Simulation summary

- cubic BN (F-43m) doped with O on 6.25% of the N sites (5.3×10²¹ cm⁻³), neutral dopants on a regular lattice, r2SCAN cell of the dopant-free crystal, SOC off: HSE06 on r2SCAN geometries (remark: this method missed its lab check; the mass is rough, as the band is strongly mixed) optical effective mass of the electrons 0.445 m_e, unscreened plasma energy 4.06 eV
- cubic BN (F-43m) with O on 3.12% of the N sites (2.7×10²¹ cm⁻³), periodic array of neutral dopants, at the undoped r2SCAN lattice, no spin-orbit coupling: LAK on r2SCAN geometries (remark: the same calculation in HSE06 missed its lab check; the mass is rough, as the band is strongly mixed) optical effective mass of the electrons 0.471 m_e, unscreened plasma energy 2.79 eV